Computed values

When a single Ru adatom at a type-A step edge (square microfacet) of Mg(0001) is calculated with RPBE (remark: the same calculation in r2SCAN+rVV10 missed its lab check on metal adatoms; the adatom is metastable, as it's lower once it enters or rearranges the surface), the adsorption energy at the base of the step, with respect to an isolated atom (negative means binding) is -4.295 eV.